DFT results

Hf3SiC (Cmcm) / GGA-PBEsol / density of states within about 0.2 eV of the Fermi level: 0.522 states/eV per atom
HfTiTe4 (P2/m), at 4.5 GPa / r²SCAN+rVV10 / density of states within about 0.2 eV of the Fermi level: 0.322 states/eV per atom
ordered Ta0.75Nb0.25W (No. 123) / r²SCAN / density of states within about 0.2 eV of the Fermi level: 0.698 states/eV per atom
MgCdInBi (No. 47), uniaxial [001] strain of -1.6% / vdW-DF-C09 / density of states within about 0.2 eV of the Fermi level: 0.414 states/eV per atom / mean Fermi velocity: 9.357 10⁵ m/s